| crystal | symmetry | theory | result |
|---|---|---|---|
| BaCl<sub>6</sub>NaNp | #163 | r2SCAN+U | calculated smallest direct band-gap energy E<sub>g</sub>,dir 2.90 eV; calculated E<sub>gap</sub> with SO coupling 2.73 eV |
| C4H6CuN3 | I-42d | r2SCAN+rVV10 | valence-band separation E<sub>v1</sub> − E<sub>v2</sub> 0.00 eV |
| Pd<sub>2</sub>PtSn<sub>2</sub> | #36 | r²SCAN | ε′(633 nm) -2.6; imaginary relative permittivity (2nk) at 633 nm 21 |
| KAgPuSeS2 | P21/m | r2SCAN+rVV10 | net magnetization 0.30 T; degree of spin polarisation at the Fermi energy 64 % |